First-principles data

| formula | space group | system | method | remark | result |
|---|---|---|---|---|---|
| 2H-tungsten disulphide | - | Cl_S defect | r2SCAN+rVV10 with HSE06 band edges | - | zero-phonon line for hole capture in charge state 0 1.12 eV; Franck–Condon relaxation energy on hole trapping by the 0 charge state 0.33 eV; ⟨ħω⟩ (h⁺ capture, initial q = 0) 24 meV; lower bound on the Huang–Rhys factor S for hole capture in charge state 0 13.7; classical nonradiative hole-trapping barrier (defect charge 0 before capture) 0.48 eV; emission peak energy for radiative hole capture in charge state 0 0.79 eV |
| zinc-blende gallium(III) arsenide | - | Cu_Ga defect | DD-RSH-CAM | further charges may be stable | zero-phonon line for hole capture in charge state -2 0.86 eV; Franck–Condon relaxation energy on hole trapping by the -2 charge state 0.24 eV; ⟨ħω⟩ (h⁺ capture, initial q = -2) 17 meV; lower bound on the Huang–Rhys factor S for hole capture in charge state -2 13.8; classical nonradiative hole-trapping barrier (defect charge -2 before capture) 0.40 eV; emission peak energy for radiative hole capture in charge state -2 0.62 eV |
| orthorhombic VMg2N3 | Cmc2_1, No. 36 | Mg_i defect | r2SCAN with HSE06 band edges | further charges may be stable | zero-phonon line for hole capture in charge state +1 2.10 eV; Franck–Condon relaxation energy on hole trapping by the +1 charge state 0.38 eV; ⟨ħω⟩ (h⁺ capture, initial q = +1) 90 meV; lower bound on the Huang–Rhys factor S for hole capture in charge state +1 4.2; classical nonradiative hole-trapping barrier (defect charge +1 before capture) 1.92 eV; emission peak energy for radiative hole capture in charge state +1 1.72 eV |
| orthorhombic-I zirconium oxide | - | C_O defect, 8c position, (x, y, z) = (0.0, 0.02, 0.74) | r2SCAN with HSE06 band edges | - | zero-phonon line (ZPL) for electron capture at q = +4 2.72 eV; Franck-Condon shift d_FC for capture of an electron by a center of charge +4 1.21 eV; mean energy of the phonons coupled to electron capture by a center of charge +4 81 meV; Huang–Rhys factor (lower bound) for electron capture in the +4 charge state 15.0; classical barrier for nonradiative electron capture in the +4 charge state 0.48 eV; emission peak energy for radiative electron capture in charge state +4 1.52 eV |
| monoclinic ScSr2SbO6 | - | Mg_Sc defect | r2SCAN with HSE06 band edges | - | zero-phonon line (ZPL) for electron capture at q = 0 4.81 eV; Franck-Condon shift d_FC for capture of an electron by a center of charge 0 1.07 eV; mean energy of the phonons coupled to electron capture by a center of charge 0 56 meV; Huang–Rhys factor (lower bound) for electron capture in the 0 charge state 19.3; classical barrier for nonradiative electron capture in the 0 charge state 3.25 eV; emission peak energy for radiative electron capture in charge state 0 3.74 eV |
| orthorhombic zinc diselenite (ZnSe2O5) | Pbcn, No. 60 | H_i defect | r2SCAN with HSE06 band edges | - | zero-phonon line for hole capture in charge state -1 2.51 eV; Franck–Condon relaxation energy on hole trapping by the -1 charge state 0.96 eV; ⟨ħω⟩ (h⁺ capture, initial q = -1) 55 meV; classical nonradiative hole-trapping barrier (defect charge -1 before capture) 0.63 eV; emission peak energy for radiative hole capture in charge state -1 1.55 eV; full width at half maximum of the emission band at 300 K for hole capture at charge -1 0.61 eV |
| BaCuSeF | P4/nmm | Br on Se's site | r2SCAN with HSE06 band edges | - | zero-phonon line for hole capture in charge state -1 1.57 eV; Franck–Condon relaxation energy on hole trapping by the -1 charge state 0.56 eV; ⟨ħω⟩ (h⁺ capture, initial q = -1) 17 meV; lower bound on the Huang–Rhys factor S for hole capture in charge state -1 33.0; classical nonradiative hole-trapping barrier (defect charge -1 before capture) 0.46 eV; emission peak energy for radiative hole capture in charge state -1 1.02 eV |
| T-YTaO4 | I41/a | Zr on Y's site | r2SCAN with HSE06 band edges | - | zero-phonon line for hole capture in charge state -3 5.03 eV; Franck–Condon relaxation energy on hole trapping by the -3 charge state 0.86 eV; ⟨ħω⟩ (h⁺ capture, initial q = -3) 58 meV; lower bound on the Huang–Rhys factor S for hole capture in charge state -3 14.9; classical nonradiative hole-trapping barrier (defect charge -3 before capture) 5.04 eV; emission peak energy for radiative hole capture in charge state -3 4.17 eV |